## gas-phase reaction RuO3 → RuO + O2
r2SCAN-D4//PBE0-D3(BJ) results
remark: the same calculation in ωB97M-V missed its lab check on main-group barriers; the saddle lies below the separated products; the program warned about an electronic state; the products need a change of spin
activation enthalpy at 298 K (one step): 311.6 kJ/mol

## gas-phase reaction SnCl2 + H2O → SnCl(OH) + HCl
PBE0-D3(BJ)//ωB97M-V results
remark: not checked against measurements; the saddle lies below the separated products; the barrier from the reactants' complex may be much higher
activation enthalpy at 298 K (one step, from separated reactants): 23.8 kJ/mol

## the gas-phase ligand exchange VOCl3 + AlH3 → VH(O)Cl2 + AlH2Cl
CCSD(T)//ωB97X-D3(BJ) results
remark: not checked against measurements; the saddle lies below the separated products; its basis overbinds saddles with such heavy atoms, so the barrier is probably too low
activation enthalpy at 298 K (from separated reactants, singlet path): -45.9 kJ/mol

## IrCl₃ + CH₃ → IrCl₂ + CH₃Cl (abstraction, gas phase)
PBE0-D3(BJ)//ωB97X-D3(BJ) results
remark: the same calculation in ωB97M-V missed its lab check on activation energies; strong spin-orbit coupling is left out
activation enthalpy at 298 K (from separated reactants, quartet path): -1.0 kJ/mol

## ligand redistribution AlH(CH$_3$)$_2$(g) + SiH$_2$Cl$_2$(g) → Al(CH$_3$)$_2$Cl(g) + SiH$_3$Cl(g)
r2SCAN-D4//ωB97X-D3(BJ) results
remark: not checked against measurements
activation enthalpy at 298 K (from separated reactants, singlet path): -19.5 kJ/mol

## gas-phase reaction Ti(tBu)Cl3 → TiHCl3 + Me2C=CH2
ωB97M-V//PBE0-D3(BJ) results
remark: not checked against measurements
activation enthalpy at 298 K (one step): 136.9 kJ/mol
Gibbs energy of activation at 298 K and 1 bar (one step): 138 kJ/mol
Gibbs energy of activation at 500 K and 1 bar (one step): 138 kJ/mol
Gibbs energy of activation at 700 K and 1 bar (one step): 138 kJ/mol

## gas-phase reaction W(OiPr)5 → WH(OiPr)4 + Me2CO
r2SCAN-D4//PBE0-D3(BJ) results
remark: not checked against measurements; the saddle lies below the separated products
activation enthalpy at 298 K (one step): 151.4 kJ/mol

## gas-phase oxidative addition Rh(Me-amd)(CO)2 + H2 → RhH2(Me-amd)(CO)2, Me-amd: N,N'-dimethylacetamidinate
r2SCAN-D4//ωB97X-D3(BJ) results
remark: the same calculation in ωB97M-V missed its lab check on activation energies
activation enthalpy at 298 K (from separated reactants, singlet path): 70.3 kJ/mol

## gas-phase abstraction Ir(MeCp)(chd) + CH3 → Ir(cyclo[CH2CHCHCHCHCH])(MeCp) + CH4, chd: 1,3-cyclohexadiene
PBE0-D3(BJ)//ωB97X-D3(BJ) results
remark: the same calculation in ωB97M-V missed its lab check on activation energies
activation enthalpy at 298 K (from separated reactants, doublet path): 19.5 kJ/mol

## the gas-phase reaction SiMe3(OEt) + H2O → SiMe2(OH)(OEt) + CH4
CCSD(T)//PBE0-D3(BJ) results
remark: not checked against measurements; the barrier from the reactants' complex may be much higher
activation enthalpy at 298 K (one step, from separated reactants): 187.0 kJ/mol

## the gas-phase reaction GeCl4 + NH3 → GeCl3(NH2) + HCl
r2SCAN-D4//PBE0-D3(BJ) results
remark: not checked against measurements; the barrier from the reactants' complex may be much higher
activation enthalpy at 298 K (one step, from separated reactants): 57.7 kJ/mol

## vapor-phase CH$_3$OH addition to MoOF$_4$ producing Mo(CH$_3$O)(OH)F$_4$
ωB97M-V//ωB97X-D3(BJ) (ωB97X-V for some structures) results
remark: not checked against measurements
activation enthalpy at 298 K (from separated reactants, singlet path): 85.1 kJ/mol